Computed values

Q: What does DFT-r2SCAN give for Ba₂NdIrO₆ (space group Fm-3m)?
A: The plasma frequency is 1.88 eV, the rms Fermi velocity is 2.63 ×10⁵ m/s, the resistivity times mean free path is 38.5 ×10⁻¹⁶ Ω m² and the spin polarisation of current is -100 %.

Task: estimate the DFT-r2SCAN result for Ca2Pt4Si3As (space group P-4m2).
Answer: plasma frequency 4.62 eV, rms Fermi velocity 5.89 ×10⁵ m/s, resistivity times mean free path 14.4 ×10⁻¹⁶ Ω m², lowest plasma frequency 2.32 eV, highest plasma frequency 5.42 eV and resistivity times mean free path along best axis 10.4 ×10⁻¹⁶ Ω m²

Task: estimate the r2SCAN+rVV10 result for Cs₅PtSb₂ (space group R-3m).
Answer: plasma frequency 0.85 eV, rms Fermi velocity 1.48 ×10⁵ m/s, resistivity times mean free path 110 ×10⁻¹⁶ Ω m², lowest plasma frequency 0.75 eV, highest plasma frequency 1.01 eV and resistivity times mean free path along best axis 79.7 ×10⁻¹⁶ Ω m²

Q: What does DFT-r2SCAN give for Rh₄Ir₅ (space group I4/mmm)?
A: The plasma frequency is 7.60 eV, the rms Fermi velocity is 5.52 ×10⁵ m/s, the resistivity times mean free path is 5.09 ×10⁻¹⁶ Ω m², the lowest plasma frequency is 7.42 eV, the highest plasma frequency is 7.68 eV and the resistivity times mean free path along best axis is 5.06 ×10⁻¹⁶ Ω m².

Q: What does DFT-r2SCAN give for CaLa₄Al₂ (space group R-3m)?
A: The plasma frequency is 2.53 eV, the rms Fermi velocity is 3.31 ×10⁵ m/s, the resistivity times mean free path is 26.3 ×10⁻¹⁶ Ω m², the lowest plasma frequency is 2.34 eV, the highest plasma frequency is 2.63 eV and the resistivity times mean free path along best axis is 25.0 ×10⁻¹⁶ Ω m².

Task: estimate the DFT-r2SCAN result for Fe10GaAl5 (space group I422).
Answer: plasma frequency 2.82 eV, rms Fermi velocity 2.95 ×10⁵ m/s, resistivity times mean free path 22.1 ×10⁻¹⁶ Ω m², lowest plasma frequency 2.54 eV, highest plasma frequency 3.32 eV and resistivity times mean free path along best axis 17.9 ×10⁻¹⁶ Ω m²

Q: What does DFT-r2SCAN give for Y₂CuGa₃ (space group Fmmm)?
A: The plasma frequency is 4.14 eV, the rms Fermi velocity is 5.32 ×10⁵ m/s, the resistivity times mean free path is 16.3 ×10⁻¹⁶ Ω m², the lowest plasma frequency is 3.87 eV, the highest plasma frequency is 4.56 eV and the resistivity times mean free path along best axis is 12.7 ×10⁻¹⁶ Ω m².

Q: What does DFT-r2SCAN give for LaPdPt₂Si₂ (space group P-3m1)?
A: The plasma frequency is 4.81 eV, the rms Fermi velocity is 6.32 ×10⁵ m/s, the resistivity times mean free path is 16.4 ×10⁻¹⁶ Ω m², the lowest plasma frequency is 1.64 eV, the highest plasma frequency is 5.78 eV and the resistivity times mean free path along best axis is 11.7 ×10⁻¹⁶ Ω m².